{"formula": "orthorhombic Cu2MgSiSeS3", "sg": "Pmn21", "case": "temperature: 300", "xc": "DFT-r2SCAN", "largest eigenvalue of κ_lat (r2SCAN, phonon BTE, T = 300 K) [W/m·K]": 4.26, "direction-averaged phonon thermal conductivity of the isotopically pure crystal at 300 K from the Boltzmann transport equation with r2SCAN [W/m·K]": 3.72, "proportion of heat-carrying phonon scattering due to four-phonon interactions in an r2SCAN BTE calculation at 300 K [%]": 12.7, "mean free path above which phonons carry half of the heat at 300 K (Boltzmann transport, r²SCAN) [nm]": 136.3, "r2SCAN phonon thermal conductivity in the a direction at 300 K from Boltzmann transport theory [W/m·K]": 4.26, "b-axis lattice thermal conductivity at 300 K from the Boltzmann transport equation with r2SCAN [W/m·K]": 2.95}
{"formula": "orthorhombic MgCd2Se3", "sg": "Imm2", "xc": "DFT-r2SCAN", "largest eigenvalue of κ_lat (r2SCAN, phonon BTE, T = 300 K) [W/m·K]": 6.14}
{"formula": "double perovskite La2MgGeO6", "xc": "r2SCAN+rVV10", "largest eigenvalue of κ_lat (r2SCAN, phonon BTE, T = 300 K) [W/m·K]": 4.10}
{"formula": "InAsSe", "sg": "P-1", "case": "temperature: 300", "xc": "r2SCAN+rVV10", "largest eigenvalue of κ_lat (r2SCAN, phonon BTE, T = 300 K) [W/m·K]": 3.84, "direction-averaged phonon thermal conductivity of the isotopically pure crystal at 300 K from the Boltzmann transport equation with r2SCAN [W/m·K]": 2.79, "proportion of heat-carrying phonon scattering due to four-phonon interactions in an r2SCAN BTE calculation at 300 K [%]": 9.0, "mean free path above which phonons carry half of the heat at 300 K (Boltzmann transport, r²SCAN) [nm]": 47.4, "r2SCAN phonon thermal conductivity in the a direction at 300 K from Boltzmann transport theory [W/m·K]": 3.80, "b-axis lattice thermal conductivity at 300 K from the Boltzmann transport equation with r2SCAN [W/m·K]": 3.69}
{"formula": "orthorhombic Mg2TaN3", "sg": "Cmc21", "xc": "DFT-r2SCAN", "largest eigenvalue of κ_lat (r2SCAN, phonon BTE, T = 300 K) [W/m·K]": 37.59}
{"formula": "kesterite Cu2BeSnS4", "case": "temperature: 300", "xc": "r2SCAN+rVV10", "largest eigenvalue of κ_lat (r2SCAN, phonon BTE, T = 300 K) [W/m·K]": 7.69, "direction-averaged phonon thermal conductivity of the isotopically pure crystal at 300 K from the Boltzmann transport equation with r2SCAN [W/m·K]": 7.72, "proportion of heat-carrying phonon scattering due to four-phonon interactions in an r2SCAN BTE calculation at 300 K [%]": 12.6, "mean free path above which phonons carry half of the heat at 300 K (Boltzmann transport, r²SCAN) [nm]": 142.0, "r2SCAN phonon thermal conductivity in the a direction at 300 K from Boltzmann transport theory [W/m·K]": 7.69, "b-axis lattice thermal conductivity at 300 K from the Boltzmann transport equation with r2SCAN [W/m·K]": 7.69}
{"formula": "rock-salt MgS", "sg": "Fm-3m", "xc": "DFT-r2SCAN", "largest eigenvalue of κ_lat (r2SCAN, phonon BTE, T = 300 K) [W/m·K]": 17.02}
{"formula": "orthorhombic CuMg2InS4", "sg": "Pmn21", "case": "temperature: 300", "xc": "DFT-r2SCAN", "largest eigenvalue of κ_lat (r2SCAN, phonon BTE, T = 300 K) [W/m·K]": 6.79, "direction-averaged phonon thermal conductivity of the isotopically pure crystal at 300 K from the Boltzmann transport equation with r2SCAN [W/m·K]": 6.28, "proportion of heat-carrying phonon scattering due to four-phonon interactions in an r2SCAN BTE calculation at 300 K [%]": 12.9, "mean free path above which phonons carry half of the heat at 300 K (Boltzmann transport, r²SCAN) [nm]": 147.3, "r2SCAN phonon thermal conductivity in the a direction at 300 K from Boltzmann transport theory [W/m·K]": 6.79, "b-axis lattice thermal conductivity at 300 K from the Boltzmann transport equation with r2SCAN [W/m·K]": 5.52}